Computed values

F on O's site in amorphous In-Ga oxide (In:Ga = 3:1) (mean over 3 sites with 3 In + 1 Ga around the defect's anion) was studied in HSE06 (remark: a learned potential made the glass; not checked against measurements; a lower hop is often missed; one hop doesn't show how mobile it is), where its minimum single-hop activation energy for F migration, q = +1 equals 1.22 eV.